DFT results

Crystal & Symmetry & Theory & Result \\
\hline
Na3GdMn3O3(AsO4)3 & P63/m & r2SCAN+U & magnetic moment at the Gd site 6.93 Bohr magnetons; magnetic moment at the Mn site 3.34 Bohr magnetons \\
KCo2RhCl8 & R-3 & r2SCAN+U+rVV10 & magnetic moment at the Co site 2.54 Bohr magnetons; magnetic moment at the Rh site 0.04 Bohr magnetons \\